crystal & symmetry & system & functional & remark & result \\
\hline
ordered Hf0.5Zr0.5O2 & Pc, No. 7 & sulfur on the oxygen site, O site, 2 Hf + 2 Zr neighbours at a mean 2.19 Å, net moment 0 μB at charge +4 and 1 μB at charge +3, metastable form at charge +3 & HSE06 hybrid DFT & it has rearranged away from the named sites; one charge is never the lowest (negative U); one vibration describes it poorly; such values missed their lab check & Huang Rhys factor (charge +4, from the geometry of charge +3) 67; effective phonon energy (charge +4, along the +4/+3 configuration coordinate) 40 meV; Huang Rhys factor (charge +3, from the geometry of charge +4) 60; effective phonon energy (charge +3, along the +4/+3 configuration coordinate) 31 meV \\
TiN & Fm-3m & Os on N's site & RPBE on r2SCAN geometries & not checked against measurements & solution energy (against bulk Os and N2) 8.58 eV \\
a-InZnO (In:Zn = 1:3) & - & O atom (bonded to 1 In and 4 Zn; 2.66 Å from the defect) at an O vacancy holding one H (charge -1; as H on metal; the missing O was bonded to 1 In and 3 Zn; nearest metals Zn at 1.9 Å, Zn at 2.1 Å, Zn at 2.1 Å, In at 2.2 Å and Zn at 3.1 Å) & r2SCAN meta-GGA & not checked against measurements; a learned potential made the glass; it may ionize in a larger cell; metals trap two of the electrons, and in HSE06 such forms are almost never as stable as charge +1; without the cell's charged background, about 0.2 eV higher per unit of positive charge; with the core hole its sign may differ & initial-state O 1s binding-energy shift (relative to its element's mean in the defect-free film) 0.37 eV; initial-state O 1s binding-energy shift (relative to the same atom without the defect) 0.04 eV \\
fluorinated anatase TiO2(101), with 5.2 terminal F and 5.2 bridging F per nm² & - & surface Ti atom (bonded to 2 F and 3 O, and to 2 O of the adsorbate; 1.0 Å below the adsorbate-free surface's top heavy atom) beside intact adsorbed acetylacetone (enol), coverage 0.86 per nm² & r2SCAN ΔSCF on r2SCAN+rVV10 geometries & its lab check passed, but had no case like this; a bond of the surface opens; less sure for a transition metal in a compound & initial-state part of the Ti 2p3/2 shift (relative to the substrate's own line) 0.60 eV \\
4H-silicon carbide & - & scandium on the silicon site adjacent to interstitial oxygen, most stable geometry for each charge state & DD-r2SCAN & the spin is unsure; not checked against measurements & lowest principal value of the elastic dipole (positive if it expands the crystal) (charge +1, Fermi level at the valence band top) 6.8 eV; middle principal value of the elastic dipole (positive if it expands the crystal) (charge +1, Fermi level at the valence band top) 27.6 eV; highest principal value of the elastic dipole (positive if it expands the crystal) (charge +1, Fermi level at the valence band top) 44.1 eV \\
perovskite LaLuO3 & - & (111) film at -2% biaxial strain, space group P21/c & DFT (PBEsol) & not checked against measurements & lowest zone-center optical phonon (20-atom cell, no LO-TO splitting) 77 cm-1; highest zone-center optical phonon (20-atom cell, no LO-TO splitting) 653 cm-1 \\
a-GaZnO (Ga:Zn = 1:2) & - & Zn atom (bonded to 4 O; 3.53 Å from the defect) at interstitial H (charge -1; as H on metal; nearest metals Ga at 1.5 Å, Ga at 2.6 Å, Zn at 2.9 Å, Zn at 3.0 Å and Ga at 3.1 Å) & HSE06 on r2SCAN geometries & such values missed their lab check; a learned potential made the glass; usually not the lowest form at this charge; includes a lasting rearrangement of the glass & quadrupole coupling C_Q of ⁶⁷Zn 15.9 MHz \\
α-cristobalite SiO2(101) with 4.9 single silanols per nm² & - & band of the Si-O stretch of OH bonded to Si (mixed with the motion of the slab's own bonds; the higher in wavenumber of 2 such; 2 modes per cell) at the reacting site before the step O-HfCl3* + MeNH2 → O-HfCl2(NHMe)* + HCl (earlier: HfCl4 binds at O-H and loses Cl as HCl), 1.6 nm² cell & rev-vdW-DF2 & such values missed their lab check in r2SCAN+rVV10 & harmonic wavenumber (intensity-weighted mean) 958 cm-1 \\
CH3C(CH2)CH3 adsorbed on the Al-terminated Ni2Al3(10-11) surface & - & - & RPBE//rev-vdW-DF2 & the same calculation in rev-vdW-DF2 missed its lab check on binding energies & harmonic free energy of adsorption at 10 Pa (200 °C) 0.65 eV; harmonic free energy of adsorption at 10 Pa (300 °C) 0.92 eV; harmonic free energy of adsorption at 10 Pa (400 °C) 1.19 eV \\
phosphorus & Cmce, No. 64 & orthorhombic black phosphorus, a < c < b setting, relaxed uniaxial [010] tension & r2SCAN+rVV10 & past the first instability in r2SCAN+rVV10 & transverse strain (along [100], at 7.5% tensile strain) -0.2 %; transverse strain (along [100], at 10% tensile strain) -0.3 %; transverse strain (along [100], at 12.5% tensile strain) -0.3 %; transverse strain (along [100], at 15% tensile strain) -0.3 % \\
MgO & Fm-3m & Sn on Mg's site, charge +1, spin 1/2, about Oh symmetry, nucleus: Mg with 6 O at 2.09 to 2.11 Å, 5.96 Å from the atom with the most spin, mean of 12 alike & DD-PBE0 on HSE06 geometries & this charge is never the stable one & quadrupole coupling eQVzz/h of ²⁵Mg 0.19 MHz; net spin on the atom (in its Voronoi cell) 0.001 electrons \\
bare Cu(100) slab & - & C atom (bonded to 3 H and C) of intact adsorbed acetic acid, coverage = 0.99/nm2 & r2SCAN ΔSCF on r2SCAN+rVV10 geometries & the hole is probably overscreened in this small cell; a charge-transfer final state, so the main line may lie higher & core-level C 1s binding energy (from the Fermi level, calibrated to one measured line) 286.36 eV \\
decomposition of adsorbed Ti(CH3)Cl3 to adsorbed Ti(CH2)Cl3 and adsorbed H on silicon-terminated C54 TiSi2(111) with 10.3 preadsorbed chlorine atoms per square nanometer & - & lateral cell area: 1.36 nm² & rev-vdW-DF2 & this method missed its lab check on clean surfaces' barriers; the surface itself rearranges; the layer rearranges into a lower form than its reference; it may split as it lands; the layer has a lower arrangement that the search missed; counts from the reactant's rearranged layer; the top may be too high, as its layer is in a higher form than the reactant's; may include a further rebuilding of the surface & activation barrier from the adsorbed reactant 1.86 eV \\
amorphous ZrF4 & - & reaction Zr* + CO(g) → Zr(CO)* at a top Zr atom (originally bonded to 6 F), 1.39 nm² cell & HSE06-D3(BJ)//r2SCAN+rVV10 & not checked against measurements; one site of one small amorphous model & reaction energy of the ligand's uptake -0.29 eV \\
aqueous Si-Ge scission with F⁻ as the etching species (Si(GeH3)(OH)2-GeH3 cluster for SiGe) & - & 1 explicit waters beyond the reactants, c(etchant) = 1 mol/L, associative & ωB97M-V/SMD//B3LYP-D4 & this method missed its lab check; with so few waters the separated reactants lie too high, so the etchant seems too reactive & electronic energy of the reactant complex relative to the separated reactants -63.3 kJ/mol; electronic energy of the first transition state relative to the separated reactants (Si-F forms) -44.3 kJ/mol; electronic energy of the first intermediate relative to the separated reactants (adduct) -68.7 kJ/mol; electronic energy of the second transition state relative to the separated reactants (Si-Ge breaks) -60.8 kJ/mol; electronic energy of the second intermediate relative to the separated reactants (with the bond broken and a new group on the center) -80.3 kJ/mol; electronic energy of the third transition state relative to the separated reactants (H transfer) -48.7 kJ/mol \\
the reaction (CH3)3CNH2* → (CH3)3CNH* + H* on Mo(110) precovered with 8.0 Cl per nm² & - & 1.12 nm² cell & RPBE//rev-vdW-DF2 & the layer rearranges into a higher form than its reference, and a lower one may exist; the reactant is unbound in this method, so this means little & activation barrier from the adsorbed reactant 1.58 eV \\
InAl7N8 & Cm & vanadium (V, which isn't a vacancy) on Al's site, an ordered alloy, on the 4b site with 4 N neighbours at a mean 1.90 Å & HSE06 hybrid DFT & - & distance from the V atom to its nearest neighbour, N (charge +2) 1.79 Å; displacement of the V atom from the lattice site (charge +2) 0.02 Å; distance from the V atom to its nearest neighbour, N (charge +1) 1.86 Å; displacement of the V atom from the lattice site (charge +1) 0.04 Å; distance from the V atom to its nearest neighbour, N (charge 0) 1.97 Å; displacement of the V atom from the lattice site (charge 0) 0.05 Å \\
reaction Ru(acac)2(CO)2(g) + Al(CH3CH(CH2)CH3)3(g) → RuAl(s) + 9/2 CH3C(CH2)CH3(g) + 6 CO(g) + 5/2 H2(g) & - & acac: acetylacetonate & rev-vdW-DF2 & this method missed its lab check, putting depositions too far uphill & electronic reaction energy 7.86 eV; reaction free energy with each gas at 1 bar (200 °C) -1.24 eV; reaction free energy with each gas at 1 bar (300 °C) -2.90 eV; reaction free energy with each gas at 1 bar (400 °C) -4.55 eV \\
interstitial O near the interface of amorphous ZrO2 on amorphous Al2O3 & - & 4.4 Å into the amorphous ZrO2 from interface 2, bonded to 2 O + 1 Zr at charge +2, bonded to 3 Zr at charge -2 & TASK & one site in one model; one charge is only metastable; the glass itself may hold the carrier; the same calculation in HSE06 missed its lab check & transition level above valence band of amorphous ZrO2 (+2/+1) -0.40 eV \\
ligand redistribution HfI4(g) + SiH(CH3)3(g) → HfHI3(g) + SiI(CH3)3(g) & - & - & ωB97M-V//ωB97X-D3(BJ) & not checked against measurements & reaction enthalpy at 298 K 83.8 kJ/mol; Gibbs energy of reaction at 100 °C and 1 bar 75.2 kJ/mol; Gibbs energy of reaction at 200 °C and 1 bar 72.1 kJ/mol; Gibbs energy of reaction at 300 °C and 1 bar 68.8 kJ/mol; Gibbs energy of reaction at 400 °C and 1 bar 65.2 kJ/mol \\
Nb 6-mer on Si(111) with a complete CH3 termination of one CH3 on every top Si atom & - & putative global minimum, unreacted with the surface & rev-vdW-DF2 & the same calculation in r2SCAN+rVV10 missed its lab check; may include a change of the surface itself; rests on an intact structure that is metastable against reacting with the surface; the program warned about an electronic state & binding energy per atom against free atoms (positive if bound) 4.55 eV \\
pristine (110) surface of rutile SnO2 & - & ordered monolayer of the phosphonic acid C11H25O3P (R-PO(OH)2 → RPO3H* + H*, R = undecyl, H* on a surface anion), surface density 3.11 molecules per nm², 2 in each cell & r2SCAN+rVV10 on rev-vdW-DF2 geometries & not checked against measurements; sensitive to the slab's thickness; a proton has passed between the heads, so the equation gives their average form & reaction energy per molecule (from the uncoated surface and the gas, negative if favourable) -4.53 eV \\
silicon-rich hydrogenated amorphous silicon nitride (SiN:H) with 13% H (modelled as Si52N56H16) & - & reaction Si-H + NH3 → Si-NH2 + H2 of one molecule with one Si-H bond, at one 1.49 Å bond picked for a low transition state, with the attacked Si bonded to 2 H and 2 N, and the leaving H to 1 Si & r2SCAN+rVV10 & this method missed its lab check on reaction energies; the glass is a bond-switching model & free energy of reaction (each gas at 1 bar, with the by-product removed to the gas, 25 °C) -0.74 eV; free energy of reaction (each gas at 1 bar, with the by-product removed to the gas, 400 °C) -0.61 eV; free energy of reaction (each gas at 1 bar, with the by-product removed to the gas, 900 °C) -0.50 eV \\
Ir(111) with 0.25 ML of O in fcc hollows, (2×2) & - & band of the bend of CH bonded to two C and Pt (mixed with the C-C stretch of CH bonded to two C and Pt; the highest in wavenumber of 6 such; one mode per cell) at the reacting site after the step Pt(MeCp)Me3 → C9H15Pt* + H* (Pt(MeCp)Me3 dissociates at a C-H bond of the ring's methyl), A_cell = 1.0 nm² & DFT (PBEsol) & not checked against measurements; the product may have lower forms & infrared intensity (per cell, field normal to the surface) 0.4 km/mol \\